Calculated properties

Task: estimate the PBEsol ΔSCF on r2SCAN+rVV10 geometries result for a C atom (in C12H14Hf; bonded to 3 H and C; one of 2 alike) of the adsorbed product of the step O-H* + O-Hf(MeCp)2(OMe)* → (O)2Hf(MeCp)2* + MeOH (earlier: Hf(MeCp)2Me(OMe) binds at O-H and loses Me as CH4) on amorphous SiO2 surface with OH at an areal density of 4.1 nm⁻² (coverage 0.69 × 10¹⁴ cm⁻²) (remark: not checked against measurements; one small patch, and a learned potential made the glass; the surface is metastable, as it has a lower form; the product may have lower forms).
Answer: core-level C 1s binding-energy shift (relative to C bonded to 3 H and C in gaseous Hf(MeCp)2Me(OMe)) 0.15 eV

Task: estimate the r2SCAN ΔSCF on r2SCAN+rVV10 geometries result for a C atom (bonded to H and 3 F) of intact adsorbed CHF3 on amorphous HfO2 with 6.7 OH per nm² (coverage 0.84 per nm²) (remark: not checked against measurements; one small patch, and a learned potential made the glass).
Answer: C 1s CLS (ref. C bonded to H and 3 F in CHF3 gas) -1.74 eV, initial-state part of the C 1s shift (relative to C bonded to H and 3 F in gaseous CHF3) -0.12 eV and final-state (screening) part of the C 1s shift (relative to C bonded to H and 3 F in gaseous CHF3) -1.62 eV

Task: estimate the RPBE ΔSCF on r2SCAN+rVV10 geometries result for a C atom (bonded to 3 H and O; one of 4 alike) of intact adsorbed Hf(OMe)4 on clean Ru(0001) (coverage 0.99 × 10¹⁴ cm⁻²) (remark: not checked against measurements; the hole is probably overscreened in this small cell; a charge-transfer final state, so the main line may lie higher).
Answer: core-level C 1s binding-energy shift (relative to C bonded to 3 H and O in gaseous Hf(OMe)4, after adding the adsorbate-free surface's work function) -0.33 eV